Relaxed structures from a DFT study of N on O's site near the interface of amorphous HfO2 on amorphous InGaZn4O7

They can include metastable forms and reference structures, such as a clean host or a free molecule. Learned potentials proposed many of the starting structures, and made any amorphous part.

A periodic cell (Ga11Hf40In11NO156Zn44, charge -1), relaxed in HSE06:
263
Lattice="11 0 0 0 11 0 0 0 26.5684" pbc="T T T"
O 3.009 6.329 0.612
O 10.906 6.855 0.574
O 9.806 9.235 0.766
O 6.819 9.014 0.905
In 2.964 3.008 0.975
Zn 7.295 7.078 1.113
Zn 0.112 10.833 1.144
Zn 5.984 1.615 1.227
O 1.89 9.895 1.22
O 6.205 5.46 1.332
Zn 2.931 8.304 1.277
O 1.422 4.362 1.425
O 5.021 10.933 1.467
In 8.215 10.432 1.551
Zn 4.365 5.817 2.05
Zn 3.192 0.018 2.184
Zn 10.175 7.806 2.189
N 9.758 0.677 2.327
O 4.486 3.739 2.295
Zn 5.56 9.254 2.514
O 2.396 1.78 2.565
O 8.791 4.077 2.623
Zn 6.704 4.109 2.676
O 4.281 7.827 2.719
O 8.372 7.209 2.769
O 6.981 2.015 2.872
Ga 8.922 2.283 2.891
Zn 1.381 5.223 3.13
O 7.118 10.032 3.495
Zn 0.774 1.939 3.681
O 0.055 6.494 3.679
O 3.259 5.622 3.808
O 10.204 9.058 3.91
In 3.503 3.365 4.031
O 4.057 10.593 3.967
In 8.897 5.629 4.065
Zn 5.865 0.498 4.174
Zn 8.179 8.614 4.326
Zn 9.853 10.991 4.261
O 1.512 3.632 4.445
Ga 3.657 7.318 4.428
O 9.935 2.114 4.524
O 6.876 4.887 4.502
O 2.167 8.472 4.631
Ga 0.388 7.951 4.788
O 1.331 0.439 5.066
O 4.883 2.252 5.06
Ga 2.752 10.187 5.156
Zn 6.316 3.436 5.584
O 4.997 7.572 5.627
O 8.116 7.19 5.652
Zn 0.857 4.741 5.943
O 9.877 5.027 5.862
Zn 6.368 6.229 5.955
O 8.956 10.64 5.996
Zn 9.513 3.118 6.148
O 6.049 0.01 6.219
Ga 1.131 1.403 6.629
O 2.115 6.009 6.589
O 10.97 7.961 6.569
Zn 4.607 1.277 6.745
Zn 5.387 9.15 6.694
O 7.707 2.532 6.764
Ga 7.687 0.608 6.884
O 5.347 4.678 6.935
O 3.429 9.822 6.851
O 0.367 3.023 6.984
Zn 10.119 9.661 7.219
In 9.361 6.619 7.3
O 2.798 1.314 7.447
Zn 3.636 5.332 7.548
O 0.204 0.257 7.741
Zn 1.725 7.475 7.771
O 7.672 5.528 8.115
O 6.313 8.438 8.318
O 5.235 2.078 8.465
In 6.561 3.717 8.462
Ga 2.642 10.516 8.451
O 7.693 0.317 8.695
Zn 0.643 3.962 8.738
O 10.696 5.687 8.727
O 9.352 8.494 8.681
O 3.5 6.901 8.934
O 1.515 9.066 8.853
O 2.597 4.173 9.01
Zn 3.311 2.376 9.211
Ga 0.265 0.963 9.444
Zn 4.614 8.403 9.412
Zn 5.738 0.595 9.583
O 4.193 10.301 9.592
In 6.735 6.494 9.651
O 10.693 2.625 9.82
In 7.674 9.399 9.756
O 2.049 0.771 9.859
O 5.38 4.91 10.096
In 10.887 8.973 10.201
Zn 8.283 1.37 10.42
O 7.38 3.131 10.428
O 10.125 10.914 10.381
In 3.344 5.523 10.517
Ga 10.274 5.966 10.471
O 6.05 8.031 10.833
O 8.437 6.15 10.919
O 4.094 2.098 11.049
O 6.901 0.024 11.056
O 0.484 7.208 11.07
Zn 5.595 3.341 11.4
O 8.909 8.903 11.451
In 3.364 10.992 11.534
Zn 8.447 4.286 11.632
O 10.451 4.588 11.701
Zn 10.78 2.647 11.776
O 1.637 9.851 11.973
O 2.33 4.621 12.14
O 3.707 6.952 12.092
Zn 2.035 7.989 12.165
Zn 9.458 10.623 12.239
O 9.101 1.603 12.3
Zn 2.773 2.678 12.412
Zn 8.332 7.428 12.556
Ga 5.179 7.962 12.554
O 4.747 9.749 12.602
Zn 6.407 10.792 12.922
O 1.045 1.858 12.964
Zn 0.596 5.441 13.082
O 5.173 4.014 13.208
O 6.556 7.05 13.41
O 3.764 0.938 13.476
O 8.208 4.102 13.558
Zn 3.503 5.087 13.693
Zn 1.079 10.858 13.697
O 6.564 1.615 13.791
O 1.409 7.123 13.784
Ga 8.289 2.274 13.867
O 9.548 6.667 13.909
O 10.22 9.962 13.878
Zn 6.526 5.106 13.971
Zn 10.763 8.114 14.347
O 7.205 9.605 14.279
O 2.983 3.18 14.421
O 10.942 4.262 14.619
Zn 4.102 10.253 14.616
Hf 4.834 2.222 14.702
O 4.535 8.203 14.757
O 2.216 9.717 14.923
Hf 1.147 2.685 14.987
O 9.308 1.52 15.194
Hf 9.294 5.237 15.352
Hf 2.593 7.703 15.439
Hf 8.77 10.342 15.382
O 3.125 5.75 15.491
Hf 6.534 7.854 15.522
O 0.988 0.839 15.563
O 7.297 5.905 15.606
O 4.808 0.685 16.051
O 5.128 3.747 16.089
O 8.488 8.365 16.132
O 8.167 3.748 16.227
O 0.658 7.939 16.17
O 7.564 0.444 16.589
O 10.276 10.006 16.63
O 1.833 3.314 16.784
Hf 1.331 10.278 16.867
O 5.453 6.573 17.026
O 5.902 9.105 17.009
O 9.835 6.028 17.131
Hf 3.432 4.574 17.163
O 2.917 8.746 17.219
Hf 8.749 2.072 17.258
Hf 6.635 4.72 17.402
Hf 10.104 8.049 17.468
Hf 5.886 0.066 17.696
O 10.262 3.479 17.895
O 1.948 0.724 18.043
Hf 4.521 7.919 18.177
O 10.172 1.04 18.343
O 3.027 6.198 18.328
O 7.31 2.9 18.401
Hf 0.932 2.33 18.525
O 4.969 4.28 18.545
O 0.353 9.375 18.652
O 7.747 5.839 18.792
O 8.775 8.658 18.956
O 4.798 9.844 18.994
O 7.568 0.342 19.069
O 2.504 3.719 19.088
O 5.081 1.439 19.201
Hf 9.688 5.047 19.155
O 0.336 6.819 19.349
Hf 9.416 10.62 19.628
O 5.642 7.367 19.825
Hf 1.905 5.594 20.038
Hf 4.255 3.147 20.086
Hf 7.698 7.528 20.215
O 0.253 4.338 20.29
Hf 7.345 2.006 20.42
O 8.833 3.587 20.389
Hf 1.114 8.703 20.361
O 0.796 1.81 20.495
O 2.468 10.233 20.619
Hf 4.412 10.931 20.589
O 2.786 7.487 20.677
O 9.117 1.141 20.946
O 9.097 6.327 20.925
O 5.959 3.421 21.104
O 10.959 10.281 21.07
O 3.456 4.78 21.25
O 3.429 1.601 21.301
O 8.424 9.506 21.337
O 6.236 0.476 21.432
Hf 10.306 2.773 21.533
Hf 4.708 7.364 21.676
Hf 1.645 0.616 21.933
O 4.807 9.402 21.904
O 6.786 7.887 22.097
O 0.04 7.993 22.08
O 1.307 5.837 22.286
O 5.703 5.85 22.608
Hf 6.738 9.931 22.609
O 7.682 2.44 22.734
Hf 10.007 6.134 22.717
O 1.417 2.983 22.888
Hf 9.986 9.837 22.861
O 10.856 0.965 23.019
Hf 6.408 4.021 23.034
O 10.153 4.144 22.97
Hf 2.665 4.428 23.094
O 1.737 9.658 23.113
O 3.615 7.328 23.392
Hf 1.596 7.63 23.465
O 4.482 3.394 23.584
O 8.119 5.372 23.554
O 8.982 7.913 23.648
O 8.318 10.714 23.689
O 2.375 0.905 23.9
Hf 7.075 7.042 24.099
O 5.763 0.603 24.315
O 6.225 8.914 24.449
O 0.044 6.627 24.535
Hf 7.731 1.445 24.592
Hf 4.059 1.727 24.749
Hf 0.531 2.204 24.723
O 10.799 9.483 24.712
Zn 9.139 4.027 24.758
O 2.458 5.557 24.77
O 7.054 3.421 25.021
O 9.51 2.061 25.093
O 5.619 6.002 25.208
Hf 1.869 10.268 25.165
Hf 3.906 6.988 25.44
O 2.115 8.227 25.356
O 2.423 2.87 25.544
O 10.967 4.043 25.578
Hf 9.893 7.954 25.694
O 3.725 10.918 25.739
O 8.13 7.027 25.905
O 0.753 0.69 26.044
Hf 5.61 10.101 26.069
Zn 5.969 4.369 26.306
Hf 1.079 5.476 26.346
O 7.233 0.547 26.504
O 4.863 2.594 26.49
O 4.479 8.497 26.549

A periodic cell (Ga11Hf40In11NO156Zn44, charge +4, net moment 1 μB), relaxed in HSE06:
263
Lattice="11 0 0 0 11 0 0 0 26.5684" pbc="T T T"
O 4.35 8.418 0.221
In 2.061 2.537 0.587
O 2.899 6.203 0.557
O 0.137 7.174 0.647
O 9.58 9.387 0.865
Zn 0.054 10.656 0.9
Zn 5.432 1.695 1.07
Zn 2.511 8.141 1.232
O 6.588 8.951 1.222
O 1.794 9.911 1.22
Zn 7.366 7.146 1.284
Ga 10.179 3.974 1.445
O 4.873 10.885 1.427
O 1.073 4.4 1.458
O 6.158 5.57 1.495
In 7.919 10.475 1.56
O 8.874 1.416 1.772
N 10.11 1.121 1.955
O 10.879 2.242 1.962
Zn 4.363 6.068 2.006
Zn 3.107 10.976 2.189
Zn 10.242 7.937 2.276
Zn 5.034 9.111 2.435
O 2.617 1.848 2.457
O 5.504 2.957 2.476
O 8.91 4.406 2.607
Zn 6.935 4.202 2.753
O 8.449 7.378 2.918
O 3.769 7.737 2.876
Zn 1.578 5.226 3.181
O 3.581 5.316 3.646
O 7.608 10.515 3.638
Zn 0.966 1.989 3.701
In 3.801 3.149 3.745
O 0.247 6.587 3.683
O 10.343 9.225 3.93
O 4.179 10.399 3.911
In 9.001 5.786 4.2
Zn 5.896 0.256 4.347
Zn 9.513 0.022 4.388
O 1.754 3.614 4.359
Zn 8.282 8.73 4.528
O 7.103 4.752 4.633
Ga 3.504 7.005 4.732
Ga 0.463 8.044 4.832
O 10.285 1.707 4.905
O 2.246 8.486 5.018
O 1.737 0.606 5.065
O 4.973 2.018 5.099
Ga 2.898 10.193 5.205
Zn 6.341 3.297 5.612
O 8.161 7.175 5.73
O 5.04 7.447 5.663
Zn 1.046 4.631 5.885
O 10.026 4.976 5.854
Zn 6.445 6.103 6.018
Zn 9.485 3.144 6.135
O 8.823 10.262 6.084
O 2.405 6.036 6.218
Ga 0.564 1.325 6.269
O 6.152 10.771 6.29
O 0 7.821 6.595
Zn 4.699 1.046 6.794
O 7.774 2.373 6.764
Zn 5.599 8.928 6.78
O 5.403 4.547 6.933
O 3.57 10.393 6.938
Ga 7.753 0.457 6.976
O 0.511 3.021 6.974
Zn 10.133 9.484 7.294
In 9.412 6.522 7.369
Zn 3.736 5.324 7.531
O 10.905 0.268 7.576
Zn 1.718 7.34 7.722
O 7.711 5.445 8.108
O 5.15 1.972 8.438
In 6.558 3.658 8.503
O 6.269 8.314 8.468
Ga 2.71 10.325 8.591
Zn 0.71 3.922 8.723
O 10.888 5.716 8.708
O 9.319 8.382 8.739
O 1.441 9.044 8.724
O 7.687 0.257 8.784
O 3.434 6.891 8.796
O 2.663 4.212 8.957
O 2.121 0.993 9.084
Ga 0.269 1.001 9.228
Zn 3.394 2.476 9.299
Zn 5.741 0.537 9.62
In 6.838 6.461 9.685
Zn 4.603 8.258 9.725
O 10.747 2.626 9.795
O 4.182 10.212 9.761
In 7.672 9.36 9.884
O 5.39 4.921 10.087
In 10.859 8.941 10.173
O 7.379 3.133 10.447
O 10.341 10.932 10.363
Zn 8.264 1.363 10.501
In 3.347 5.59 10.494
Ga 10.419 5.952 10.471
O 8.578 6.127 10.895
O 0.596 7.241 11.035
O 6.297 8.013 10.964
O 6.888 0.043 11.12
O 4.096 2.083 11.092
Zn 5.622 3.388 11.461
O 9.032 8.958 11.492
Zn 8.569 4.282 11.637
O 3.809 7.382 11.597
In 3.603 0.002 11.719
Zn 10.872 2.614 11.742
O 10.607 4.58 11.695
O 1.785 10.036 11.958
Zn 2.078 8.134 12.113
O 2.54 4.733 12.224
Zn 9.675 10.671 12.24
O 9.175 1.611 12.293
Zn 2.836 2.727 12.493
Zn 8.409 7.438 12.547
Ga 5.259 7.98 12.65
O 4.926 9.788 12.767
O 1.115 1.913 13.002
Zn 6.584 10.81 13.026
Zn 0.687 5.466 13.114
O 5.257 4.004 13.283
O 6.652 7.016 13.43
O 3.862 0.989 13.565
O 8.315 4.109 13.557
O 1.545 7.173 13.704
Zn 1.193 10.909 13.745
O 6.669 1.625 13.874
Ga 8.391 2.288 13.89
Zn 3.594 4.991 13.9
O 9.632 6.677 13.914
O 10.344 9.985 13.903
Zn 6.643 5.104 13.984
Zn 10.85 8.12 14.335
O 7.336 9.56 14.327
O 3.049 3.17 14.5
O 0.029 4.306 14.659
O 4.61 8.078 14.678
Zn 4.212 10.26 14.706
Hf 4.935 2.234 14.781
O 2.326 9.739 14.946
Hf 1.198 2.702 15.041
O 9.404 1.532 15.22
Hf 9.371 5.263 15.381
Hf 2.648 7.7 15.41
Hf 8.888 10.335 15.421
Hf 6.645 7.848 15.529
O 1.069 0.857 15.625
O 3.13 5.748 15.613
O 7.367 5.908 15.649
O 4.886 0.674 16.095
O 0.716 7.87 16.142
O 5.155 3.768 16.18
O 8.223 3.763 16.244
O 8.57 8.36 16.199
O 7.658 0.418 16.634
O 10.393 9.973 16.65
O 1.871 3.332 16.851
Hf 1.437 10.261 16.896
O 5.943 9.09 16.995
O 5.497 6.529 17.076
O 9.883 6.011 17.19
O 3.004 8.702 17.196
Hf 8.803 2.086 17.251
Hf 3.455 4.606 17.289
Hf 6.663 4.721 17.423
Hf 10.197 8.034 17.495
Hf 5.952 0.04 17.719
O 10.274 3.466 18
O 2.03 0.697 18.099
Hf 4.59 7.912 18.177
O 10.19 0.992 18.334
O 7.351 2.885 18.422
Hf 0.964 2.281 18.515
O 3.076 6.221 18.524
O 5.003 4.273 18.644
O 0.521 9.292 18.632
O 7.779 5.87 18.864
O 4.825 9.843 18.995
O 7.553 0.304 19.125
O 8.883 8.648 19.053
O 2.484 3.712 19.178
Hf 9.702 5.072 19.194
O 5.127 1.461 19.267
O 0.327 6.771 19.429
Hf 9.398 10.649 19.662
O 5.66 7.401 19.893
Hf 4.248 3.141 20.146
Hf 1.882 5.566 20.143
Hf 7.734 7.517 20.262
Hf 7.31 2.026 20.39
O 0.206 4.339 20.409
Hf 1.096 8.684 20.407
O 0.708 1.745 20.466
O 8.77 3.655 20.501
Hf 4.433 10.919 20.595
O 2.478 10.197 20.665
O 9.082 1.196 20.958
O 2.663 7.429 21.034
O 9.098 6.322 21.06
O 10.933 10.232 21.085
O 5.934 3.39 21.22
O 3.427 1.558 21.364
O 3.398 4.723 21.385
O 8.436 9.546 21.445
O 6.252 0.495 21.463
Hf 10.275 2.805 21.517
Hf 4.746 7.373 21.738
Hf 1.612 0.621 21.882
O 4.848 9.418 21.912
O 0.029 7.941 22.179
O 6.816 7.892 22.188
O 1.178 5.723 22.384
O 1.323 2.854 22.675
O 5.689 5.852 22.707
Hf 6.728 9.973 22.664
Hf 10.028 6.058 22.808
Hf 9.983 9.77 22.9
O 10.775 0.858 23.029
O 7.66 2.466 22.954
Hf 6.316 3.999 23.124
O 1.612 9.681 23.148
Hf 2.539 4.307 23.156
O 10.225 3.927 23.324
Hf 1.716 7.558 23.392
O 3.755 7.574 23.494
O 8.096 5.315 23.645
O 4.362 3.358 23.654
O 9.032 7.863 23.746
O 8.325 10.681 23.817
O 2.272 1.019 23.95
Hf 7.093 7.049 24.138
O 5.793 0.524 24.208
Hf 0.293 2.21 24.458
Hf 4.116 1.532 24.565
O 2.473 5.763 24.62
O 0.053 6.617 24.627
O 6.197 8.867 24.563
Hf 7.709 1.4 24.671
O 10.71 9.642 24.925
Zn 8.921 4.073 24.95
Hf 1.785 10.255 25.101
O 6.812 3.335 25.228
O 9.464 2.125 25.295
O 5.641 6.053 25.294
O 2.082 8.251 25.339
O 1.543 3.59 25.373
Hf 3.924 7.035 25.455
O 3.721 10.682 25.508
Hf 9.885 7.997 25.772
O 8.104 7.135 26.036
O 0.924 0.952 26.132
Hf 5.501 9.977 26.128
Hf 1.056 5.588 26.202
O 10.114 4.661 26.345
O 4.033 2.349 26.369
Zn 6.155 4.593 26.442
O 6.947 0.543 26.541

A periodic cell (Ga11Hf40In11O157Zn44), relaxed in r2SCAN:
263
Lattice="11 0 0 0 11 0 0 0 26.5684" pbc="T T T"
O 4.343 8.483 0.156
O 2.919 6.333 0.631
O 0.05 7.079 0.624
In 2.082 2.566 0.655
O 9.738 9.454 0.791
O 6.644 8.86 1.032
Zn 0.009 0.021 1.087
Zn 7.393 7.058 1.25
Zn 2.697 8.285 1.34
O 1.749 9.966 1.28
O 1.349 4.412 1.432
Zn 5.08 1.777 1.458
Ga 9.977 3.288 1.468
O 6.207 5.487 1.52
O 5.01 10.888 1.457
In 7.941 10.37 1.567
O 0.319 1.994 1.747
Zn 4.434 6.096 2.033
O 8.676 1.955 2.09
Zn 10.304 8.053 2.207
Zn 3.152 10.901 2.217
O 9.319 0.652 2.441
O 2.979 1.861 2.429
O 9.056 4.508 2.487
Zn 5.387 9.169 2.649
O 5.59 3.054 2.723
Zn 7.168 4.1 2.776
O 8.499 7.438 2.831
O 4.011 7.837 2.888
Zn 1.558 5.264 3.135
O 6.999 10.066 3.544
Zn 0.96 1.995 3.56
O 0.281 6.663 3.634
O 3.554 5.427 3.673
In 3.771 3.266 3.85
O 10.353 9.27 3.889
O 4.039 10.488 3.948
In 9.197 5.877 4.092
O 1.701 3.627 4.284
Zn 9.824 0.14 4.363
Zn 5.751 0.316 4.405
Zn 8.244 8.791 4.468
Ga 3.586 7.072 4.732
O 7.463 4.53 4.767
Ga 0.493 8.102 4.802
O 1.353 0.516 4.889
O 10.205 1.97 4.985
O 2.283 8.511 4.983
O 4.858 1.996 5.171
Ga 2.723 10.304 5.177
Zn 6.211 3.283 5.569
O 5.171 7.368 5.646
Zn 9.04 3.374 5.687
O 8.232 7.206 5.652
O 10.143 4.997 5.848
Zn 1.123 4.618 5.89
O 8.852 10.382 5.944
Zn 6.614 6.027 6.102
Ga 0.526 1.534 6.251
O 2.437 6.087 6.262
O 6.1 10.772 6.341
O 0.03 7.919 6.567
Zn 5.909 8.857 6.567
O 7.651 2.396 6.768
Ga 7.741 0.504 6.914
Zn 4.626 1.066 6.871
O 5.399 4.552 6.901
O 3.27 10.678 6.907
O 1.183 3.011 7.044
In 9.494 6.561 7.322
Zn 10.149 9.592 7.251
Zn 3.741 5.307 7.544
O 10.976 0.364 7.561
Zn 1.729 7.348 7.718
O 7.744 5.459 7.975
O 6.457 8.291 8.325
O 5.122 1.972 8.499
In 6.613 3.595 8.453
Ga 2.658 10.374 8.609
O 7.723 0.27 8.738
Zn 0.779 3.957 8.692
O 10.964 5.758 8.703
O 9.418 8.454 8.717
O 1.457 9.029 8.746
O 3.491 6.925 8.845
O 2.726 4.253 9.026
Ga 0.261 1.046 9.249
Zn 3.372 2.479 9.326
Zn 4.727 8.323 9.354
O 2.112 0.932 9.454
Zn 5.782 0.522 9.607
In 6.865 6.417 9.615
O 4.219 10.196 9.676
O 10.735 2.695 9.763
In 7.74 9.355 9.816
O 5.435 4.9 10.098
In 10.933 8.98 10.236
Zn 8.318 1.354 10.448
O 10.271 10.978 10.362
O 7.424 3.118 10.458
In 3.406 5.592 10.541
Ga 10.45 5.948 10.464
O 6.156 8.01 10.81
O 8.587 6.151 10.874
O 6.936 0.019 11.107
O 4.114 2.085 11.134
O 0.612 7.223 11.101
Zn 5.653 3.368 11.443
O 9.025 8.944 11.505
Zn 8.545 4.286 11.628
In 3.545 10.995 11.645
Zn 10.863 2.628 11.72
O 10.555 4.582 11.721
O 1.749 9.926 11.934
O 3.787 7.011 12.096
O 2.403 4.659 12.195
Zn 2.124 8.05 12.183
Zn 9.597 10.681 12.245
O 9.172 1.624 12.307
Zn 2.791 2.714 12.449
Zn 8.444 7.416 12.543
Ga 5.306 7.963 12.506
O 4.881 9.737 12.698
O 1.082 1.859 12.985
Zn 6.534 10.798 12.989
Zn 0.675 5.453 13.113
O 5.235 4.013 13.266
O 6.658 7.066 13.408
O 3.82 0.914 13.582
O 8.287 4.13 13.572
Zn 1.173 10.886 13.715
Zn 3.567 5.077 13.761
O 1.48 7.153 13.785
O 6.635 1.623 13.85
Ga 8.361 2.297 13.879
O 9.616 6.682 13.934
O 10.315 9.989 13.9
Zn 6.597 5.134 13.957
O 7.273 9.597 14.346
Zn 10.831 8.133 14.361
O 3.032 3.18 14.45
O 10.999 4.286 14.671
Zn 4.195 10.231 14.69
Hf 4.894 2.226 14.757
O 4.604 8.196 14.855
O 2.272 9.725 14.939
Hf 1.192 2.693 15.013
O 9.376 1.542 15.221
Hf 9.338 5.254 15.371
Hf 2.649 7.698 15.443
Hf 8.854 10.356 15.406
Hf 6.604 7.869 15.54
O 1.048 0.856 15.628
O 3.155 5.741 15.557
O 7.323 5.914 15.631
O 4.87 0.678 16.108
O 5.143 3.738 16.175
O 0.709 7.899 16.193
O 8.554 8.362 16.172
O 8.2 3.764 16.262
O 7.631 0.433 16.632
O 10.35 9.985 16.648
O 1.871 3.32 16.829
Hf 1.397 10.25 16.891
O 5.466 6.517 17.093
O 5.989 9.075 17.079
Hf 3.452 4.598 17.246
O 9.856 6.008 17.178
O 2.965 8.722 17.241
Hf 8.776 2.088 17.272
Hf 6.647 4.722 17.436
Hf 10.153 8.03 17.493
Hf 5.934 0.048 17.734
O 10.268 3.474 18.02
O 2.021 0.682 18.094
Hf 4.563 7.906 18.201
O 10.187 0.993 18.317
Hf 0.96 2.272 18.51
O 7.34 2.89 18.451
O 3.041 6.199 18.467
O 4.981 4.274 18.638
O 0.435 9.325 18.664
O 7.761 5.851 18.857
O 8.834 8.641 19.017
O 4.792 9.845 19.003
O 7.557 0.311 19.122
O 2.46 3.704 19.179
Hf 9.689 5.076 19.214
O 5.116 1.455 19.267
O 0.301 6.766 19.417
Hf 9.411 10.626 19.634
O 5.637 7.373 19.894
Hf 1.884 5.554 20.146
Hf 4.232 3.147 20.158
Hf 7.709 7.537 20.284
Hf 7.309 2.009 20.443
Hf 1.092 8.671 20.411
O 0.703 1.742 20.454
O 8.771 3.646 20.517
O 0.19 4.359 20.452
O 2.451 10.206 20.634
Hf 4.408 10.912 20.602
O 2.7 7.428 20.895
O 9.096 1.164 20.952
O 9.069 6.326 21.065
O 10.915 10.226 21.087
O 5.923 3.4 21.209
O 3.407 1.568 21.329
O 3.398 4.74 21.393
O 8.382 9.486 21.378
O 6.229 0.469 21.468
Hf 10.279 2.787 21.541
Hf 4.704 7.321 21.746
Hf 1.615 0.62 21.9
O 4.801 9.382 21.903
O 0.027 7.939 22.171
O 6.776 7.858 22.183
O 1.202 5.749 22.402
O 1.319 2.87 22.652
O 5.686 5.824 22.733
Hf 6.691 9.922 22.659
Hf 10.015 6.039 22.826
O 7.65 2.433 22.878
Hf 9.944 9.758 22.872
O 10.784 0.875 23.016
Hf 6.33 3.968 23.138
O 1.697 9.682 23.13
Hf 2.515 4.321 23.23
O 10.217 3.935 23.334
O 3.683 7.494 23.478
Hf 1.645 7.58 23.487
O 4.364 3.366 23.645
O 8.092 5.277 23.684
O 8.986 7.857 23.706
O 8.3 10.682 23.721
O 2.327 1.02 23.913
O 5.746 0.532 24.23
Hf 7.07 7.021 24.163
Hf 0.301 2.221 24.479
O 6.174 8.853 24.526
O 10.987 6.568 24.638
Hf 7.7 1.361 24.682
Hf 4.113 1.584 24.656
O 2.412 5.767 24.717
O 10.728 9.57 24.782
Zn 8.952 4.082 25.025
Hf 1.792 10.285 25.111
O 6.807 3.296 25.204
O 9.444 2.076 25.26
O 1.689 3.508 25.269
O 5.619 6.029 25.343
O 2.049 8.282 25.376
Hf 3.896 7.036 25.499
O 3.691 10.779 25.634
Hf 9.891 8.011 25.773
O 0.869 0.904 26.018
O 8.144 7.058 25.999
Hf 5.543 10.01 26.138
Hf 1.029 5.516 26.345
O 7.187 0.331 26.414
O 4.124 2.481 26.438
O 10.247 4.291 26.445
Zn 6.079 4.491 26.471
